DFT results

TlV2F7 (P-1)
functional: hybrid DFT (HSE06)
calculated direct band gap: 2.15 eV

Li2MgTi3O8 (R3m)
functional: hybrid DFT (HSE06)
calculated direct band gap: 4.27 eV

Ba2SiSe4 (P21/m)
functional: DFT (PBE)
calculated direct band gap: 2.28 eV

CsKSnI (F-43m)
functional: r2SCAN+rVV10
calculated direct band gap: 1.47 eV

Y3FeO6 (Amm2)
functional: hybrid DFT (HSE06)
calculated direct band gap: 4.04 eV

Cs5AuSn4 (Cm)
functional: hybrid DFT (HSE06)
calculated direct band gap: 1.05 eV

BaSrCaP2 (P3m1)
functional: r2SCANh
calculated direct band gap: 2.23 eV
density: 3.32 g cm⁻³

B1 lithium chloride
functional: DFT (r2SCAN)
calculated direct band gap: 7.26 eV
expt.: band gap = 9.33 eV

thortveitite-type dicalcium diarsenate
functional: hybrid DFT (HSE06)
calculated direct band gap: 5.74 eV

LiMn4AlAs4 (I-42m)
functional: hybrid DFT (HSE06)
calculated direct band gap: 1.46 eV

SrMnN2 (R-3m)
functional: hybrid DFT (HSE06)
calculated direct band gap: 2.21 eV

ZnGeF6 (zinc fluorogermanate) (R-3)
functional: hybrid DFT (HSE06)
calculated direct band gap: 7.22 eV
density: 4.14 g cm⁻³
energy relative to competing phases: -78 meV per atom